Computed values

formula & symmetry & system & theory & remark & result \\
\hline
KLiTa2O6 & R3 & Ba substituting for K, 1 in 4 & GGA-PBEsol & - & calculated widest band gap in the vicinity of the Fermi level 2.363 eV; calculated ε(lowest unoccupied) − ε(highest occupied) 0.000 eV \\
MoNbSe4 & #187 & W_{Mo} defect, 1 in 4 & PBE+D3(BJ) & - & density of states within about 0.4 eV of the Fermi energy 0.396 states/eV per atom \\
ordered PtGe0.5Si0.5 & #6 & - & GGA-PBEsol & - & a-axis length 5.666 angstrom; lattice constant b 7.314 angstrom; c 6.002 angstrom; lattice angle β of the conventional cell 90.13 degrees \\
SnPtS2Se2 & P2/m & sheet, 1 layer & r²SCAN+rVV10 & - & ionisation energy 6.27 eV \\
ordered Cd0.4Zn0.6S0.8Se0.2 & #160 & V_{Zn}⁰ defect (next to 4 S), 40-atom cell, from the pure elements & GGA-PBE & - & ΔE_f 3.88 eV \\
CoFe & - & (010) slab, about 10 Å thick ({110} on the underlying cubic axes), with Mn for the outermost Fe & GGA-PBEsol & - & net magnetization 2.24 μ_B/atom \\
Sc2InAlO6 & R3 & Pb substituting for Al, 1 in 4 & r²SCAN+rVV10 & doubtful: it includes the strain energy of another functional's geometry & substitution energy 6.97 eV \\
rock salt indium nitride & #225 & (001)-oriented surface, 13.9 Å film & GGA-PBEsol & doubtful & vacuum work function 4.33 eV \\
ordered In0.5Ga0.5Sb & #156 & - & GGA-PBEsol & - & lowest Γ-point phonon frequency excluding acoustic modes (imaginary reported as negative) 30.56 cm-1 \\
ordered Hf0.5Zr0.5GeO4 & #89 & - & GGA-PBE & - & formation energy -2.53 eV atom⁻¹ \\
3C-silicon carbide & #216 & Ga_{Si} defect, 1 in 27 & GGA-PBEsol & - & substitution energy 2.75 eV \\
A-type lutetium oxide & - & (0001)-oriented surface, 11.5 Å film & PBE+D3(BJ) & - & ionisation energy 6.48 eV \\